When a surface Ru atom (bonded to 2 H and 9 Ru, and to Cl of the adsorbate; level with the adsorbate-free surface's top heavy atom) beside reacted ClF3 (split into ClF2 (on Ru) and F (on Ru)) on Ru(0001), with a full layer of H in fcc hollows (coverage 0.99 per nm²) is calculated with PBEsol ΔSCF on r²SCAN+rVV10 geometries (remark: its lab check passed, but had no case like this; other products may be lower), the Ru 3d5/2 BE (vs. E<sub>F</sub>, one-point calibration to experiment) is 279.83 eV and the Ru 3d5/2 core-level shift with respect to the substrate line is -0.16 eV.